* BNb2Sb in P6_3/mmc: r2SCAN meta-GGA density of states within about 0.2 eV of the Fermi level 0.332 states/eV per atom
* RhTa in P4/mmm, in the VRh lattice: OFR2 density of states within about 0.2 eV of the Fermi level 0.611 states/eV per atom, mean Fermi velocity 7.483 10⁵ m/s
* Al2Mo in P4/mmm: MS-B86bl density of states within about 0.2 eV of the Fermi level 0.476 states/eV per atom, mean Fermi velocity 4.263 10⁵ m/s
* CaGaSrZn in Amm2: DFT (PBEsol) density of states within about 0.2 eV of the Fermi level 0.746 states/eV per atom, mean Fermi velocity 3.691 10⁵ m/s, shear modulus (Hill average) 17.01 GPa, Young's modulus (Hill average) 43.19 GPa, Drude plasma energy (mean over directions) 3.228 eV, resistivity times mean free path, ρλ (mean over directions) 19.70 10⁻¹⁶ Ω m²
* ordered Sc2S0.5Se2.5 in C2/m: optB88-vdW density of states within about 0.2 eV of the Fermi level 0.130 states/eV per atom
* CdRu2Sc3 in P4/mmm: r2SCAN meta-GGA (remark: doubtful) density of states within about 0.2 eV of the Fermi level 0.623 states/eV per atom
* GaMoNbSc in P4mm, +0.5% isotropic strain within the (110) plane: r2SCAN+rVV10 density of states within about 0.2 eV of the Fermi level 0.660 states/eV per atom, mean Fermi velocity 3.341 10⁵ m/s, energy relative to the unstrained cell 0.529 meV/atom, mean in-plane stress, positive in tension 1.012 GPa
* CuNi2PdSc4 in R-3m, +4.5% shear, axes [0001] and [1-100]: r2SCAN-L density of states within about 0.2 eV of the Fermi level 0.681 states/eV per atom
* Au2CaGa3 in P6/mmm: TM density of states within about 0.2 eV of the Fermi level 0.283 states/eV per atom
* FeMn3Ni2 in P4/mmm, -3% isotropic strain within the (110) plane: DFT (PBEsol) density of states within about 0.2 eV of the Fermi level 1.011 states/eV per atom, spin polarisation near the Fermi level 8.71 %, largest spin moment on one atom 3.253 μB, energy relative to the unstrained cell 24.97 meV/atom, mean in-plane stress, positive in tension -12.51 GPa
* ordered SrMgSi0.5Ge0.5 in P4mm, under uniaxial strain of -1.5% in the [110] direction: SCAN density of states within about 0.2 eV of the Fermi level 0.052 states/eV per atom, energy relative to the unstrained cell 1.613 meV/atom, uniaxial stress, positive in tension -1.340 GPa
* Cu2HgPbSe4 in I-42m: r2SCAN meta-GGA density of states within about 0.2 eV of the Fermi level 0.258 states/eV per atom
* C2MgPTi4 in P-6m2: HSE06 hybrid DFT density of states within about 0.2 eV of the Fermi level 0.459 states/eV per atom
* Cu2LaNi in R-3m: SCAN density of states within about 0.2 eV of the Fermi level 0.789 states/eV per atom, mean Fermi velocity 3.035 10⁵ m/s
* ThCr2Si2-type BaRu2As2 in I4/mmm: rSCAN density of states within about 0.2 eV of the Fermi level 0.344 states/eV per atom
* TaAu2Cu in P4/mmm: HSE06 hybrid DFT density of states within about 0.2 eV of the Fermi level 0.413 states/eV per atom, mean Fermi velocity 8.011 10⁵ m/s
* Ba2CuO6Se in Fm-3m: r2SCAN meta-GGA density of states within about 0.2 eV of the Fermi level 0.217 states/eV per atom, spin polarisation near the Fermi level -99.17 %, largest spin moment on one atom 0.607 μB
* NbNi2TiZn2 in P-3m1, under uniaxial strain of -1% in the [1-100] direction: optB88-vdW density of states within about 0.2 eV of the Fermi level 0.459 states/eV per atom
* ordered Ta1.5Nb2.5Au in Amm2: r2SCAN+D3(BJ)-ATM+SOC density of states within about 0.2 eV of the Fermi level 0.899 states/eV per atom
* AlTiSiN in P63mc: HISS density of states within about 0.2 eV of the Fermi level 0.428 states/eV per atom
* InNdOSe2 in P4/nmm, at 3 GPa: BEEF-vdW density of states within about 0.2 eV of the Fermi level 0.932 states/eV per atom, spin polarisation near the Fermi level 96.68 %, largest spin moment on one atom 2.914 μB
* alpha-bismuth, under uniaxial strain of -1.5% in the [1-100] direction: HSE06 hybrid DFT density of states within about 0.2 eV of the Fermi level 0.049 states/eV per atom, energy relative to the unstrained cell 1.395 meV/atom, uniaxial stress, positive in tension -0.804 GPa
* Hf2MoPd in P4/mmm: r2SCAN meta-GGA density of states within about 0.2 eV of the Fermi level 0.643 states/eV per atom, mean Fermi velocity 4.396 10⁵ m/s
* Ti3WPd2 in Cmmm, at 3 GPa: r2SCAN+SOC density of states within about 0.2 eV of the Fermi level 0.893 states/eV per atom